DFT results

r2SCAN meta-GGA run on AlAsSZn (01-18) [R3m] finished: E_surf = 0.71 J m⁻²
r2SCAN meta-GGA run on ScNiCu [Imma], (110) surface, no spin finished: E_surf = 1.76 J m⁻²
r2SCAN meta-GGA run on B2 MgPd, interstitial hydrogen finished: difference in total cell magnetic moment (with minus without one interstitial H atom) = 0.00 μB
r2SCAN meta-GGA run on Sr2Mg12Pt7 [P-6], (0001) surface finished: E_surf = 0.99 J m⁻²
the study of adsorption in HSE06 (starting from r2SCAN+rVV10's structures) run on ordered MoTe1.5Se0.5 (11-20) [P3m1] finished: energy of hydrogen adsorption with the Heyd–Scuseria–Ernzerhof (HSE06) functional = -0.34 eV
r2SCAN meta-GGA run on Ga3ZnZr4 [Pmm2] finished: elongation of the Wulff polyhedron = 1.07, Wulff shape flatness = 1.068, ⟨γ⟩_Wulff = 1.68 J m⁻², energy of formation for a particle 5 nanometres in size = -0.330 eV per atom, sphericity (Wulff construction) = 0.91
r2SCAN meta-GGA run on TeZr2 (0001) [P63/mmc] finished: E_surf = 1.09 J m⁻²
r2SCAN meta-GGA run on Al4HfMo2 [I4/mmm] finished: shear elastic modulus = 89 GPa, Young's modulus = 224 GPa
r2SCAN meta-GGA run on ordered Mg0.2Cd0.8O (2 1 1) [I-4] finished: E_surf = 1.25 J m⁻²
r2SCAN meta-GGA run on CCu14Pt40Si8Zn2 [Cm], spin-unpolarized finished: average volume per atom = 14.1 Å3/atom
the study of a defect (r2SCAN+rVV10, against HSE06's band edges) run on K4O4Zr [P-1], interstitial hydrogen finished: ΔE_f of the defect at midgap under optimal growth conditions for its formation = 0.38 eV, formation energy of interstitial H⁺ with the Fermi level at the valence band maximum (H2 gas reference) = -1.86 eV
r2SCAN meta-GGA run on AlNO2Zn2 [Cc] finished: shear elastic modulus = 67 GPa, Young's modulus = 177 GPa
HSE06 hybrid DFT run on Cu2KSe4V [Ama2] finished: calculated band gap = 1.71 eV
vdW-DF-cx run on Bi2Mg2Te5 [P-3m1] finished: net spin moment = 0.00 μB/atom
r2SCAN+U run on CrF6Mo [R-3] finished: largest local moment = 2.38 μB, μ_0M_s = 0.00 T, energy by which FM order is favored over the best competing order = -8 meV per magnetic atom
r2SCAN+rVV10 run on AuV2Se4 [Cm] finished: sliding energy barrier = 2.21 meV Å⁻², interlayer sliding barrier (at the harder gap if there are two) = 2.21 meV Å⁻²